Formula; Space group; System; Theory; Remark; Result
the reaction Al(CH3)3* → Al(CH3)2* + CH3* on Rh(111) precovered with 7.0 CH3 per nm²; -; 1.01 nm² cell; rev-vdW-DF2; "the saddle has no imaginary mode on a rigid slab; the saddle is mainly another motion than the bond's breaking"; "Al–C distance in the transition state, breaking bond 3.24 Å; total net Bader charge of the adsorbed species in the TS geometry 0.74 e; zero-point energy correction to the forward activation energy 0.05 eV"
a-InGaZnO4 (cooling rate 3 K/ps); -; "Zn atom (neighbours O at 1.94, 1.99 and 2.01 Å; H at 1.69 Å; nearest metal Zn at 2.88 Å; 1.69 Å from the defect) at interstitial H (charge -1; as H on metal; nearest metals Zn at 1.7 Å, Zn at 1.9 Å, In at 2.2 Å, Ga at 2.7 Å and Ga at 3.1 Å)"; LAK on r²SCAN geometries; "such values missed their lab check; a learned potential made the glass; usually not the lowest form at this charge; includes a lasting rearrangement of the glass"; "zinc-67 quadrupolar coupling C_Q -20.7 MHz; η (EFG) 0.62"
the reaction TiF4* + SiH3* → TiF3* + SiH3F* on Si-terminated C49-TiSi2(021) (axes a < c < b); -; -; harmonic transition-state theory on optB88-vdW//rev-vdW-DF2; "the same calculation in rev-vdW-DF2 missed its lab check on barriers; only an estimate, as no saddle converged; further bonds break past the saddle"; "log₁₀(k1/s⁻¹), forward step, per site with θ = 1 for each adsorbed reactant, T = 200 °C 5.5; log₁₀(k1/s⁻¹), forward step, per site with θ = 1 for each adsorbed reactant, T = 300 °C 6.5; log₁₀(k1/s⁻¹), forward step, per site with θ = 1 for each adsorbed reactant, T = 400 °C 7.2"
amorphous InGaZnO_x (In/Ga/Zn molar ratio 1/1/2); -; O atom (bonded to 1 Ga and 2 Zn at 1.83 to 1.97 Å), defect-free, quenched sample 2; r²SCAN with semicore states; "such values missed their lab check; a learned potential made the glass"; nuclear quadrupole coupling constant C_Q of ¹⁷O 5.18 MHz
AlBr2* dissociation to AlBr* + Br* at the (111) surface of molybdenum; -; -; r²SCAN+rVV10//rev-vdW-DF2; the same calculation in rev-vdW-DF2 missed its lab check; activation barrier relative to the adsorbed reactant 0.10 eV
4H-SiC; P63mc; Co on Si's site, 4H polytype, charge 0, spin 1/2, on the hexagonal site of Si, about Cs symmetry, nucleus: Si with 4 C at 1.88 to 1.90 Å, 3.08 Å from the atom with the most spin, mean of 2 alike; r²SCAN on HSE06 geometries; "may be spin-contaminated; the isotropic part lacks core polarization"; "A_iso(²⁹Si) -8.97 MHz; ²⁹Si dipolar hyperfine coupling T (A∥ = a_iso + 2T) -0.51 MHz"
gas-phase DEA reaction TiOF + e⁻ → TiO⁻ + F; -; -; r²SCAN-D4//ωB97X-D3(BJ); "not checked against measurements; an electronic state is unsure"; reaction threshold energy from thermochemistry at 0 K 4.90 eV
splitting of adsorbed CH2C(CH)N into adsorbed CH2C(C)N and one hydrogen adatom on the silicon-terminated (10-11) plane of hexagonal MoSi2; -; -; optB88-vdW//rev-vdW-DF2; "the same calculation in rev-vdW-DF2 missed its lab check; the surface itself rearranges; the barrier may be far too high, as the path may not begin at the reactant's lowest pose"; activation barrier relative to the adsorbed reactant 0.97 eV
an isolated pair of neutral He and W atoms; -; lowest electronic state found, the interaction energy over the bare nuclei's repulsion; scalar-relativistic r²SCAN; "not checked against measurements; lacks spin-orbit coupling, which matters here"; "screening function φ(2 Å) 0.000552; screening function φ(2.2 Å) 0.000367; screening function φ(2.4 Å) 0.000245; screening function φ(2.6 Å) 0.000162; screening function φ(2.8 Å) 0.000103; screening function φ(3 Å) 6.36e-05"
cyclo[CCCH2CH2CHCHCH2CH2]_ad + O_ad → cyclo[CCCH2CH2CHCHCH2CH]_ad + OH_ad on the (0001) surface of Ru; -; -; RPBE//rev-vdW-DF2; -; activation energy relative to the separately adsorbed reactants 1.57 eV
NH3 adsorbed on Cu(100), with half a layer of Cl in fourfold hollows (c(2×2)); -; coverage 0.99 per nm², intact; r²SCAN+rVV10; -; "Bader net charge on the adsorbed molecule or its fragments 0.01 e; Φ(with adsorbate) − Φ(without adsorbate) -0.50 eV"
polar orthorhombic HfO2 (S.G. 29, Pca21), 3.12% O site vacancies, uncompensated; -; (111) film at -2% biaxial strain, Hf32O62 cell, uniform polarization reversal through the tetragonal structure; r2SCAN; not checked against measurements; "ferroelectric switching energy barrier 64.2 meV per formula unit; end-point energy difference of the switching path (final minus initial) at fixed dopant arrangement -1.8 meV per formula unit; switched charge density along c divided by two (Ps) 57.4 μC cm⁻²"
gaseous Se(SiH3)2; -; name: bis(silyl)selenium; ωB97X-D3(BJ); -; ZPE 1.418 eV
initially clean α-Al2O3(0001) surface with 7.3 O atoms per nm² each replaced by 2 Cl; -; reaction O(surface) + Cl2(g) → 2 Cl(surface) + 1/2 O2(g), 1.37 nm² cell; HSE06//r²SCAN+rVV10; "not checked against measurements; a rebuilt layer, which a real surface needn't reach"; average reaction energy from zero to this coverage 0.31 eV
monoclinic HfO2; P21/c; Ce on Hf's site; r2SCAN; -; "unpaired-spin count for q = 0 0.0; unpaired-spin count for q = -1 1; Ce site-projected magnetic moment inside the PAW augmentation sphere, defect charge -1 0.93 μ_B"
clean Co(0001); -; "reaction MoCl5 → MoCl4* + Cl* at a full inhibitor layer of (dimethylamino)trimethylsilane (bound by SiMe3(NMe2) → SiC5H14N* + ½ H2; 2.0 per nm²), 1.47 nm² cell"; optB88-vdW//r²SCAN+rVV10; "not checked against measurements; an unconfirmed saddle; the inhibitors move aside, over an unknown barrier"; "transition-state energy relative to the separated reactants -3.83 eV; activation energy Ea referenced to the adsorbed state 0.25 eV"